Computed values

Compound  Symmetry  System  Functional  Remark  Surface energy [J/m2]
Nb4Ti4Pb3Ba4O24(201) surface  P-42m, #111  -  r²SCAN  -  1.02
Pb2Er3Dy3B2(12-32) surface  R-3m, #166  -  r²SCAN  -  1.43
GeSi2N2  Cmc21  (310) surface  r²SCAN  -  1.74
Ta2AlO6(110) surface  P42/mnm, #136  -  r²SCAN  -  0.91
LuCu6Ta7O22  C2  (11-2) surface  r²SCAN  perhaps lowered by a distortion  1.15
perovskite calcium manganite(100) surface  Pnma, #62  -  r²SCAN+U  -  1.39
Tc2Mo2C(01-15) surface  R-3m, #166  -  r²SCAN  -  1.66
Li6Sn4S5  C2/m  (310) surface  r²SCAN+rVV10  -  0.49
Sn4AsP3  R-3  (0001) surface  r²SCAN+rVV10  -  0.16
GaCo4Y(131) surface  Cmmm, #65  -  r²SCAN  -  1.86
In2Cu2Pd5(001) surface  Cmcm, #63  -  r²SCAN  -  1.43
Zr2Nb3MoB12  P6/mmm  (0001) surface  r²SCAN  -  2.35
Pt3CuO4(100) surface  Cmmm, #65  -  r²SCAN+rVV10  -  1.65
orthorhombic LaScO3  Pnma  (100) surface  r²SCAN  -  1.24
WAl5GaBa4O16(213) surface  I-4m2, #119  -  r²SCAN  perhaps lowered by a distortion  1.19
Ba4NiP2  I-42d  (001) surface, no spin  r²SCAN  may be polar  0.55